Compound; Space group; System; Functional; Remark; Result
BiNiO4; #109; (100) face, 10.0 Å slab; r2SCAN; -; maximum atom-resolved spin moment 1.161 μB
HgTe5Zn4; #44; (100) face, 4.3 Å slab; LDA; -; CBM depth below vacuum 3.16 eV
BeGe2MgP4; #5; -; HSE06; -; calculated bandgap 1.97 eV
Cd3Hg5Se8; #6; Zn on the Cd site (site 1 of 3), 1 out of 6; r2SCAN+D4; -; energy of substitution -0.07 eV
Ge3N2Sc8Sn; #38; -; HSE03; -; density of states N(E) averaged over approximately EF ± 0.4 eV 0.599 states/eV per atom
AlCu2Pt; #119; (100) face, 5.6 Å slab; r2SCAN; -; γ_surf 1.78 J m⁻²
CoGeSc; #189; (10-10) face, 22.0 Å slab; HSE06; -; density of states N(E) averaged over approximately EF ± 0.2 eV 0.356 states/eV per atom
Co2Ge5Ni2Si3; #8; neutral Ge-on-Si antisite defect (site 2 of 3), pure-element reservoirs, 36-atom supercell; r2SCAN; -; formation enthalpy 0.28 eV
Al2CrGa; #139; neutral Cr-on-Ga antisite defect, pure-element reservoirs, 32-atom supercell; optB88-vdW; doubtful: it includes the strain energy of another functional's geometry; formation enthalpy 0.81 eV
Cu2HgS3SeSi; #8; -; WC; doubtful: it includes the strain energy of another functional's geometry; enthalpy of formation -0.39 eV atom⁻¹
Cu3Zn; #139; Cd on the Zn site, 1 out of 9; PBEsol; -; density of states N(E) averaged over approximately EF ± 0.4 eV 0.286 states/eV per atom
Al4NiRh2Ru; #99; -; SG4; -; density of states N(E) averaged over approximately EF ± 0.2 eV 0.274 states/eV per atom
TiAl2; P2/m; -; PBEsol+DMFT; -; "largest long-lived d-shell local moment in the paramagnetic state 0.113 μB; maximum instantaneous local moment of a d shell 1.649 μB; quasi-particle mass in units of the bare band mass 1.152"
Pd6SnAs; C2/m; -; PBEsol; -; density of states N(E) averaged over approximately EF ± 0.4 eV 0.542 states/eV per atom
AgAuPdSc; #119; neutral Ag vacancy, pure-element reservoirs, 32-atom supercell; HSE06; doubtful: it includes the strain energy of another functional's geometry; formation enthalpy 0.96 eV
BCNa; #187; Ge on the B site, 1 out of 12; HSE06; doubtful: it includes the strain energy of another functional's geometry; energy of substitution 2.99 eV